Calculated properties

* Y3GaSe2 (space group Immm), -2% biaxial strain in the (001) plane: r²SCAN longest distance from Se to its first shell of neighbours 2.933 Å, strain normal to the (001) plane 1.421 %